crystal  space group  case  method  remark  result
HfZr3C2N2  Pmm2  substitutional Mo on the Zr site (Mo_Zr) (site 3 of 3), 1 out of 12  OFR2  -  density of states within about 0.4 eV of the Fermi level 0.265 states/eV per atom
SrCuSb  P63/mmc  substitutional Lu on the Sr site (Lu_Sr), 25% Lu doping  HSE06  -  density of states within about 0.4 eV of the Fermi level 0.283 states/eV per atom
Sc3Ru2Co  C2/m  substitutional Fe on the Ru site (Fe_Ru), 1 out of 8  r2SCAN+rVV10  doubtful: the cells may be in different spin or electronic states, so their differences needn't come from the stated change  density of states within about 0.4 eV of the Fermi level 0.610 states/eV per atom; net spin moment of the cell 4.145 μB
NiAs-type aluminum monophosphide  -  substitutional Ir on the Al site (Ir_Al), 6.25% Ir doping  PBEsol  -  density of states within about 0.4 eV of the Fermi level 0.153 states/eV per atom
Sr3Cu2Fe2As4  P-3m1  substitutional Eu on the Sr site (Eu_Sr) (next to 6 As and 6 Cu), 1 out of 9  r2SCAN  -  density of states within about 0.4 eV of the Fermi level 0.579 states/eV per atom; spin polarisation near the Fermi level 22.97 %; net spin moment of the cell 27.63 μB; largest spin moment on one atom 6.845 μB
θ-tantalum(III) nitride  P-6m2  substitutional H on the N site (H_N), 12.5% H doping  rev-vdW-DF2  -  density of states within about 0.4 eV of the Fermi level 0.329 states/eV per atom
Co2Cu2Al  R-3m  substitutional Ga on the Al site (Ga_Al), 1 out of 7  vdW-DF2  doubtful: the cells may be in different spin or electronic states, so their differences needn't come from the stated change  density of states within about 0.4 eV of the Fermi level 0.931 states/eV per atom; net spin moment of the cell 13.01 μB
CaPd4In2Sn  R-3m  substitutional Ge on the Sn site (Ge_Sn), 25% Ge doping  MVS  -  density of states within about 0.4 eV of the Fermi level 0.338 states/eV per atom
BaPt3Cu2  P6/mmm  neutral Cu-on-Pt antisite, 36-atom cell  HSE06  -  density of states within about 0.4 eV of the Fermi level 0.233 states/eV per atom
BaPdSnSi2  I4mm  -  SCAN  -  density of states within about 0.4 eV of the Fermi level 0.329 states/eV per atom
ScCu6Si2  P4/mmm  -  r2SCAN  -  density of states within about 0.4 eV of the Fermi level 0.332 states/eV per atom
GaAl3N2As2  Pm  substitutional Zn on the Al site (Zn_Al) (site 1 of 3), 1 out of 12  r2SCAN+D3(BJ)  doubtful  density of states within about 0.4 eV of the Fermi level 0.110 states/eV per atom
Cs2IrCl4Br2  I4/mmm  -  PBEsol  -  density of states within about 0.4 eV of the Fermi level 0.659 states/eV per atom; spin polarisation near the Fermi level -30.08 %; largest spin moment on one atom 0.531 μB
AgZn2Ga  P4/mmm  -  LDA  doubtful: the k-mesh, or the interpolation on it, may be too coarse  density of states within about 0.4 eV of the Fermi level 0.272 states/eV per atom
Sr3V2O5H2  Immm  substitutional N on the O site (N_O) (site 1 of 3), 20% N doping  r2SCAN  not the ground state  density of states within about 0.4 eV of the Fermi level 0.147 states/eV per atom; spin polarisation near the Fermi level 98.41 %; net spin moment of the cell 3 μB; largest spin moment on one atom 1.222 μB
Cu2SiSe3  Imm2  -  r2SCAN+SOC  -  density of states within about 0.4 eV of the Fermi level 0.113 states/eV per atom
LaIrAl6  P4/mmm  -  PBEsol  -  density of states within about 0.4 eV of the Fermi level 0.331 states/eV per atom
Sn3Si5Ge8  R3m  As substituting for Ge (site 5 of 8), 1 in 24  r2SCAN+SOC  -  density of states within about 0.4 eV of the Fermi level 0.132 states/eV per atom
AgCd2GaO4  I-42m  substitutional N on the O site (N_O), 1 out of 16  HSE06  -  density of states within about 0.4 eV of the Fermi level 0.093 states/eV per atom
Ti8PdSi2Sb4  C2  -  MS-B86bl  -  density of states within about 0.4 eV of the Fermi level 0.838 states/eV per atom
L10 VIr  P4/mmm  Sb substituting for Ir, 1 in 16  r2SCAN  -  density of states within about 0.4 eV of the Fermi level 0.887 states/eV per atom
Ca3MgPd8  R3m  -  r2SCAN  -  density of states within about 0.4 eV of the Fermi level 0.540 states/eV per atom
V12AlGaN2  R-3  -  EV93  -  density of states within about 0.4 eV of the Fermi level 0.932 states/eV per atom
Pt2Al3  P-3m1  substitutional Bi on the Pt site (Bi_Pt), 1 out of 12  HISS+SOC  -  density of states within about 0.4 eV of the Fermi level 0.175 states/eV per atom
PtNiCuAl3  P3m1  neutral Pt vacancy, 36-atom cell  r2SCAN-L  -  density of states within about 0.4 eV of the Fermi level 0.271 states/eV per atom
ε-dititanium nitride  P42/mnm  -  HSE12s  -  density of states within about 0.4 eV of the Fermi level 0.364 states/eV per atom
Sr2Pd4AuGa3  P-4m2  -  r2SCAN+SOC  -  density of states within about 0.4 eV of the Fermi level 0.434 states/eV per atom
CaCu2Zn2  I4/mmm  neutral Ca vacancy, 25-atom cell  LDA  -  density of states within about 0.4 eV of the Fermi level 0.423 states/eV per atom
ZrTa2WC4  I-4m2  -  optPBE-vdW  -  density of states within about 0.4 eV of the Fermi level 0.378 states/eV per atom
TiHfTaSe6  P1  neutral Se vacancy (V_Se) (next to 2 Hf and 1 Ta), 36-atom host supercell  HISS  -  density of states within about 0.4 eV of the Fermi level 0.285 states/eV per atom
V2Mo2Al3  R-3m  -  HISS  -  density of states within about 0.4 eV of the Fermi level 0.404 states/eV per atom
Nb5Te4  I4/m  substitutional Mn on the Nb site (Mn_Nb) (7-fold site), 1 out of 15  r2SCAN  -  density of states within about 0.4 eV of the Fermi level 0.473 states/eV per atom; spin polarisation near the Fermi level -6.86 %; net spin moment of the cell 3.292 μB; largest spin moment on one atom 4.126 μB